DFT results

* SnAg<sub>4</sub>Se<sub>5</sub>, film, in (001) orientation,, t ≈ 8 Å, outermost Sn atoms replaced with Zr: HSE06 (remark: doubtful) electronic density of states near the Fermi level (within about 0.2 eV) 0.302 states/eV per atom
* RhLa<sub>2</sub>, film, in (11-20) orientation,, t ≈ 8 Å, outermost La atoms replaced with Y: PBEsol electronic density of states near the Fermi level (within about 0.2 eV) 1.107 states/eV per atom
* AgZrMg (space group P4/nmm): r²SCAN electronic density of states near the Fermi level (within about 0.2 eV) 0.339 states/eV per atom
* Co<sub>3</sub>Si (space group Cmcm), (010)-oriented surface, 11.0 Å thin film: r²SCAN electronic density of states near the Fermi level (within about 0.2 eV) 0.614 states/eV per atom, spin polarization near the Fermi level -42.60 %, maximum local spin moment 1.977 μB
* WPt2Ge3 (space group Pmc21), (110) surface, 10.1 Å film: PBEsol electronic density of states near the Fermi level (within about 0.2 eV) 0.404 states/eV per atom
* FeHf<sub>4</sub> (space group I4/m), (100)-oriented surface, 7.7 Å thin film: LDA+SOC electronic density of states near the Fermi level (within about 0.2 eV) 1.326 states/eV per atom, maximum local spin moment 0.000 μB
* Ga<sub>3</sub>V<sub>4</sub>Ta (space group Immm): HISS electronic density of states near the Fermi level (within about 0.2 eV) 0.346 states/eV per atom
* HfZrCSi, (110) film, about 12 Å thick (on the ordered crystal's own axes): HSE06 electronic density of states near the Fermi level (within about 0.2 eV) 0.158 states/eV per atom
* CuPt<sub>5</sub>W<sub>4</sub> (space group P4/mmm), (110)-oriented surface, 7.7 Å thin film: r2SCAN+SOC electronic density of states near the Fermi level (within about 0.2 eV) 0.679 states/eV per atom
* Pd<sub>7</sub>Pt<sub>2</sub> (space group P-31m), (11-20)-oriented surface, 4.8 Å thin film: HISS electronic density of states near the Fermi level (within about 0.2 eV) 0.893 states/eV per atom
* ordered LaAs<sub>0.5</sub>Sb<sub>0.5</sub> (space group P6<sub>3</sub>/mmc): r²SCAN electronic density of states near the Fermi level (within about 0.2 eV) 0.084 states/eV per atom
* Rh<sub>2</sub>Cr (space group Cmcm): r2SCAN+rVV10 electronic density of states near the Fermi level (within about 0.2 eV) 0.839 states/eV per atom